First-principles data

r2SCAN gives the (100) face of In7Sr11 (Fm-3m) (In-terminated, with 4 In beneath) a surface relaxation Δz of the outer In atoms (relative to the slab center, outward positive) of -0.67 Å.

r2SCAN predicts that the (100) surface of Ca2SiO3(OH)2 (Pbca) (ending in H over O, O (out of SiO), Si (out of SiO), Ca, O, OH and O) has an occupied surface-state level above the bulk VBM of 0.46 eV, a lowest empty surface level below the bottom of the conduction band of 0.51 eV and a direction-averaged surface stress (tensile positive) of 0.2 N/m.

r2SCAN with HSE06 band edges predicts that interstitial Ba in BaGaSnH (P3m1) (remark: further charges may be stable) has a number of unpaired spins in charge state +2 of 0.00 and a number of unpaired spins in charge state +1 of 1.

r2SCAN with HSE06 band edges gives F on S's site in CdZnS2 (P-4m2) (in the growth that favours it most) a defect formation energy at the valence band maximum (q = +1) of -0.50 eV and a defect formation energy at the valence band maximum (q = -1) of 3.37 eV.

r2SCAN predicts that the (100) surface of CaCuP2O7 (P21/c) (ending in Ca over O, from the bulk band edges) has a VBM depth below vacuum of 5.23 eV.

r2SCAN+rVV10 predicts that the (001) face of HfBaTe3 (Pnma) (Te-terminated, with Ba beneath, from the bulk band edges) has a VBM depth below vacuum of 4.19 eV.

HSE06 predicts that a Ge vacancy (V_{Ge}) in alpha-Ge (remark: another spin is within 0.1 eV) has a net spin magnetic moment m_s at defect charge 0 of 0 μ_B, a net spin magnetic moment m_s at defect charge -1 of 1 μ_B and a net spin magnetic moment m_s at defect charge -2 of 2 μ_B.

HSE06 predicts that an O monovacancy complexed with substitutional S on the O site (V_{O}–S_{O}) in alpha-quartz SiO2 (P3_221) (remark: S_O–v_O(-2) has rearranged away from the named sites; the host may rearrange around S_O–v_O(-2)) has a (−/2−) defect level above the top of the valence band of 7.71 eV and a (−/2−) defect level below the bottom of the conduction band of 0.08 eV.